Li$_{2}$ClI (I-42d), under biaxial strain of +1.5% in the (001) plane by mBJ -> calculated E$_{g}$ 6.4 eV
YCuSi (P4/nmm) by r2SCAN -> electrical resistivity at 300 K 35 μΩ cm
RbNaS (P4/nmm), -0.5% uniaxial strain along [001] by PBEsol -> mean transverse strain ε$_{trans}$ 0.176 %
CsRbHfCl$_{6}$ (F-43m) by r2SCAN+D3(BJ)-ATM -> ΔH$_{f}$ -2.4 eV per atom
Hf$_{2}$NbN$_{2}$ (R-3m) by HSE06 -> density of electronic states g(E) within roughly 0.2 eV on either side of the Fermi level 0.307 states/eV per atom
RbTlSe (R3m) by PBEsol -> atomic volume 36 A^3/atom
KCdPO$_{4}$ (I-4) by evGW0@r2SCAN -> calculated E$_{g}$ 6.4 eV
Cd$_{3}$Se$_{2}$Te (P3m1), under biaxial strain of +1.5% in the (0001) plane by HSE06 -> strain component in the direction normal to (0001) -1.217 %
BaLaPd$_{2}$Ga$_{2}$ (P-3m1) by HSE06 -> atomic volume 25 A^3/atom
Rb3BrI2 (P-3m1) by N12 -> electron effective mass 0.36 m₀
Ta$_{4}$RuCo (I422) by HSE06 -> density of electronic states g(E) within roughly 0.2 eV on either side of the Fermi level 0.600 states/eV per atom, polycrystalline shear modulus in the Voigt-Reuss-Hill approximation 64.94 GPa, VRH-averaged elastic modulus E 178.7 GPa, elastic stiffness c11 340.2 GPa, elastic stiffness c12 240.3 GPa, elastic stiffness c13 148.1 GPa
TaNbCo3Ag (R3m) by LDA -> density of electronic states g(E) within roughly 0.2 eV on either side of the Fermi level 1.146 states/eV per atom
CaPbCdO$_{2}$Cl$_{2}$ (Cm) by DD-r2SCANH -> calculated minimum direct band gap 5.160 eV
Sc$_{4}$AlGa$_{3}$ (Cm), at a pressure of 20 GPa by HSE06 -> density of electronic states g(E) within roughly 0.2 eV on either side of the Fermi level 0.724 states/eV per atom
ZnIn$_{2}$TiO$_{6}$ (R3), uniaxially strained by -4.5% along [0001], zero transverse strain by r2SCAN -> total (electronic + ionic) dielectric constant 18
LiScCuAl (F-43m), on the lattice of LiScAuAl by MACE-MPA-0 (machine-learned potential) (remark: without LO-TO splitting) -> highest optical phonon frequency at Γ 357 cm⁻¹